Simulation summary

GaVC2 (P63mc) was studied in PBE, where its mean electron effective mass equals 0.80 electron masses.
Within r²SCAN, ZrSnSiGeO8 (Pmmm) is found to have a mean electron effective mass of 0.39 electron masses.
Cd4SSeTe2 (Pmm2) was studied in PBEsol, where its mean electron effective mass equals 0.05 electron masses.
Cd4TeSe2S (P-42m) was studied in PBE+D3, where its mean electron effective mass equals 0.06 electron masses.
Within PBE+D3(BJ), MoSTe (R3m) is found to have a mean electron effective mass of 0.56 electron masses.
Within vdW-DF-C09, SiV2MoO10 (P-4) (remark: doubtful) is found to have a mean electron effective mass of 1.95 electron masses.
Na2Sb2TeSe3 (Pm) was studied in PBEsol, where its mean electron effective mass equals 0.15 electron masses.
ScLa2FeO6 (R-3) was studied in AM05+U (remark: not the ground state; doubtful), where its mean electron effective mass equals 1.90 electron masses.
Within GLLB-SC, Ge2SnSi3N8 (Pm) is found to have a mean electron effective mass of 0.38 electron masses.
A nanosheet of GeO (P4/nmm) (3-layer) was studied in r²SCAN+rVV10, where its mean electron effective mass equals 0.39 electron masses.
Within LDA, W3MoO8 (Imm2) is found to have a mean electron effective mass of 0.63 electron masses.
Within r²SCAN+rVV10, Mg4Zn2CdO7 (C2/m) is found to have a mean electron effective mass of 0.29 electron masses.